First-principles data

Ca₄Mn₂O₁₁Sc₂ (P4/mmm), constrained to the Ca₄Al₂Mn₂O₁₁ lattice; HSEsol; max. atomic spin moment ms 2.413 μ_B
rutile VO2 (P42/mnm); HSE06 hybrid DFT; max. atomic spin moment ms 0.826 μ_B
Na₄NiO₆V₂ (C2/m); PBE+U; max. atomic spin moment ms 1.760 μ_B
manganese chromate, nanosheet; WC (remark: doubtful); max. atomic spin moment ms 2.770 μ_B